Simulation summary

| compound | system | theory | remark | result |
|---|---|---|---|---|
| gaseous MnBr(CO)2⁻ | quartet, anion of: bromodicarbonylmanganese | ωB97X-D3(BJ) | a ground state's spin is unsure | Hirshfeld charge on Mn 0.03 e; Hirshfeld charge on Br -0.45 e; charge per CO ligand (Hirshfeld) -0.29 e; Hirshfeld ρ_s(Mn) 3.56; Hirshfeld ρ_s(Br) 0.09; spin population of each coordinated CO from Hirshfeld analysis -0.32 |
| gaseous Mn(allyl) | name: (allyl)manganese | ωB97X-D3(BJ) | - | Hirshfeld charge on Mn 0.22 e; net charge on the allyl group from Hirshfeld population analysis -0.22 e; Hirshfeld ρ_s(Mn) 5.69; Hirshfeld spin population on the allyl ligand 0.31 |
| gaseous MnH(CO)2⁻ | quartet, anion of: dicarbonylhydridomanganese | ωB97X-D3(BJ) | - | Hirshfeld charge on Mn -0.09 e; Hirshfeld charge on H -0.26 e; charge per CO ligand (Hirshfeld) -0.33 e; Hirshfeld ρ_s(Mn) 3.70; Hirshfeld ρ_s(H) 0.01; spin population of each coordinated CO from Hirshfeld analysis -0.36 |
| gaseous MnH(CO)5⁻ | doublet, anion of: pentacarbonylhydridomanganese | ωB97X-D3(BJ) | - | Hirshfeld charge on Mn -0.15 e; Hirshfeld charge on H -0.07 e; minimum Hirshfeld charge on a single CO ligand -0.21 e; highest q_Hirshfeld among the carbonyl ligands -0.14 e; Hirshfeld ρ_s(Mn) 0.34; Hirshfeld ρ_s(H) 0.00 |
| gaseous Mn(CO)2⁻ | triplet, anion of: dicarbonylmanganese | ωB97X-D3(BJ) | a ground state's spin is unsure | Hirshfeld charge on Mn -0.05 e; charge per CO ligand (Hirshfeld) -0.47 e; Hirshfeld ρ_s(Mn) 3.19; spin population of each coordinated CO from Hirshfeld analysis -0.60 |
| gaseous MnOCl⁺ | sextet, rearranged, cation of: chlorooxomanganese | ωB97X-D3(BJ) | a ground state's spin is unsure | Hirshfeld charge on Mn 1.02 e; Hirshfeld charge on O -0.22 e; Hirshfeld charge on Cl 0.20 e; Hirshfeld ρ_s(Mn) 4.69; Hirshfeld ρ_s(O) 0.18; Hirshfeld ρ_s(Cl) 0.13 |
| gaseous MnOCl2 | name: dichlorooxomanganese | ωB97X-D3(BJ) | - | Hirshfeld charge on Mn 0.51 e; Hirshfeld charge on O -0.21 e; Hirshfeld charge on each Cl atom -0.15 e; Hirshfeld ρ_s(Mn) 3.02; Hirshfeld ρ_s(O) -0.19; spin population (Hirshfeld) of each chlorine atom 0.08 |